1. HfO2 (polar orthorhombic Pca2₁) doped with Mg on 3.12% of the cation sublattice and charge-balanced by vacancies on 1.56% of O sites, (111) film at +2% biaxial strain, one quasi-random Hf31MgO63 cell, uniform polarization reversal through the tetragonal structure: DFT (LDA) (remark: the same calculation in r2SCAN+rVV10 missed its lab check; the tetragonal structure is distorted; real films switch at far lower fields) intrinsic Ec from the steepest slope of the path (forward) 13.3 MV/cm, intrinsic coercive field from max. dE/dP along the path, backward switching 11.0 MV/cm
2. polar Pca2₁ phase of HfO2 with 3.12 cat.% Nb and N on 1.56% of anion sites, stress-free, one quasi-random Hf31NbO63N cell, uniform polarization reversal with the polar and spacer layers swapping roles: r²SCAN+rVV10 (remark: this method missed its lab check; another path to the same state is lower; real films switch at far lower fields) intrinsic Ec from the steepest slope of the path (forward) 16.0 MV/cm, intrinsic coercive field from max. dE/dP along the path, backward switching 16.4 MV/cm